compound; space group; system; method; remark; result
4H-SiC; P63mc; Be on Si's site next to P on C's site, 4H polytype, charge +1, on the Si site with 4 C at 1.89 to 1.90 Å and the C site with 4 Si at 1.89 Å, atom: Si with 3 C at 1.85 to 1.88 Å and 1 P at 2.19 Å, 2.2 Å from the defect; PBEsol ΔSCF on r²SCAN geometries; "such values missed their lab check; the ground state's spin is unsure; the frozen core may make Si's shifts 10 to 20% too large; less sure, as charge may have moved towards the hole"; "Si 2p core-level shift relative to the same site in the perfect crystal 0.25 eV; Si 2p core-level shift with respect to the site-averaged pristine bulk value 0.27 eV"
hydroxylated MgO(111), bridging OH density 13.1/nm²; -; "band of the antisymmetric Hf-N stretch of N bonded to two C and Hf (mixed with the rock of CH3 bonded to N; one mode per cell) at the reacting site after the step O-H* + Hf(NMe2)4 → O-Hf(NMe2)3* + HNMe2, 0.9 nm² cell"; PBEsol; "such values missed their lab check in r2SCAN+rVV10; the product may have lower forms"; harmonic vibrational wavenumber ν̃ 475 cm^-1
ordered Hf0.5Zr0.5O2; Pc; scandium at the hafnium position next to nitrogen at the oxygen position, polar orthorhombic phase, Hf and Zr in alternate (001) planes, charge +1, spin 1/2, on the O site with 2 Hf and 1 Zr at a mean 2.11 Å, about C1 symmetry, nucleus: O with 2 Zr at 2.04 to 2.15 Å and 1 Hf at 2.09 Å, 2.58 Å from the atom with the most spin; HSE06; -; "¹⁷O isotropic hyperfine coupling constant -9.10 MHz; anisotropic ¹⁷O hyperfine coupling constant b (A∥ = a + 2b) -4.93 MHz; ¹⁷O NQCC 1.75 MHz; quadrupolar asymmetry parameter ηQ 0.21; Voronoi spin population of the atom 0.029 electrons; site-projected net spin of s character (PAW sphere) 0.001 electrons"
Si; Fd-3m; Mg on Si's site at the perfect screw dislocation, Burgers vector 1/2⟨110⟩, line along ⟨110⟩, core structure: glide set, reconstructed with a double period, one defect per 15.4 Å of line; HSE06 on r²SCAN geometries; the same calculation in r2SCAN missed its lab check; "segregation energy from the bulk (charge state -1) to the dislocation core (charge state 0), Fermi level at mid-gap, sign chosen so that positive means attraction 1.38 eV; binding energy to the dislocation in charge state 0 (positive = attractive) 1.51 eV; binding energy to the dislocation in charge state -1 (positive = attractive) 1.17 eV"
SiH3SiH2SiH2 adsorbate on Co/Si-terminated CoSi(100) with a preadsorbed iPr-dad density of 0.6 nm⁻²; -; 1.56 nm² cell, iPr-dad: 1,4-diisopropyl-1,4-diazabutadiene; optB88-vdW//rev-vdW-DF2; "the same calculation in rev-vdW-DF2 missed its lab check on clean surfaces; an adsorbed state may be short-lived"; formation energy (reference species: SiH4(g), H2(g)) -3.05 eV
gaseous SbCl3(thf); -; name: trichloro(tetrahydrofuran)antimony; binary-encounter-Bethe (BEB) theory on Hartree-Fock orbitals with an ωB97M-V threshold; not checked against measurements; E(σ_max) for electron-impact ionization 74 eV
amorphous HfO2 film on amorphous In3GaZn2O8; -; "O atom (bonded to 1 H at 0.96 Å and 2 Hf at 2.15 to 2.25 Å; bonded to the added H; 1.0 Å into the amorphous HfO2 from the interface) at an O vacancy with added NH (charge +6; 0.7 Å into the amorphous In3GaZn2O8 from the interface) in a stack"; PBEsol ΔSCF on HSE06 geometries; "atoms' shifts narrowly missed their lab check; one small model of the interface; includes a wider rearrangement of the stack; atoms move off their sites; the passivant doesn't stay bonded at the defect; a lower structure may be missing"; "O 1s core-electron binding energy shift (ΔCEBE), zeroed at the interior average of the amorphous HfO2 film without the defect 1.97 eV; O 1s core-level shift in the initial-state approximation, relative to the average for atoms inside the amorphous HfO2 in the absence of the defect 1.36 eV; final-state contribution to the O 1s core-level shift relative to the mean line inside defect-free amorphous HfO2 0.61 eV"
intermediate in the gas-phase ligand metathesis IrF6 + Ga(CH3)3 → Ir(CH3)F5 + Ga(CH3)2F; -; quartet, whose only reacting bonds are the old Ir-F and the new Ga-F; ωB97X-D3(BJ); -; "gallium–fluorine distance for the bond that the reaction forms 2.04 Å; Ga-F Mayer bond order (bond formed by the reaction) 0.36"
α-cristobalite SiO2(101) with 4.9 single silanols per nm²; -; "reaction O-Zr(NEtMe)3* + N2H4 → O-Zr(NEtMe)2(NHNH2)* + HNEtMe (co-reactant's ligand exchange; following O-H* + Zr(NEtMe)4 → O-Zr(NEtMe)3* + HNEtMe; the grafted Zr is bonded to one O and one OH of the surface), 1.63 nm² cell"; RPBE//r²SCAN+rVV10; "r2SCAN+rVV10 missed its lab check on barriers; a barrierless path may exist; a higher saddle may lie on the way; a lower path may exist; other bonds change too"; transition-state energy relative to the adsorbed products 1.06 eV
Si–N bond cleavage by aqueous HF2⁻ in the silicon nitride cluster model SiF3-NHSiH3; -; 2 further explicit waters, etchant at 1 mol/L, associative path; LC-ωPBE-D3(BJ)/SMD//B3LYP-D4; "this method missed its lab check; the change with temperature is unreliable; a deeper minimum may come first, from which it would be higher; ωB97M-V's Si-N barriers are far below those from measured etch rates"; log10 of the reaction rate per bond in 1/s from the Eyring equation at 80 °C with 1 M etchant 7.7
atomic N adsorbed on GaAs(100)-(2×2), ending in As-S pairs; -; coverage 0.78 per nm²; r²SCAN+rVV10; -; "net charge of the adsorbed species by Bader partitioning -1.50 e; vacuum level shift ΔE_vac due to adsorption -0.10 eV; absolute Hirshfeld spin moment of the adsorbate 0.06 μB"
pristine Au(111); -; "C atom (in C2H6Al; bonded to 3 H and Al; one of 2 alike) of the adsorbed product of the step AlMe3 → AlMe2* + Me*, coverage 0.86 per nm²"; PBEsol ΔSCF on r²SCAN+rVV10 geometries; "not checked against measurements; the real surface's full reconstruction is left out; the product may have lower forms"; C 1s CLS (reference: C bonded to 3 H and Al in TMAl gas, WF of the adsorbate-free surface added) -1.44 eV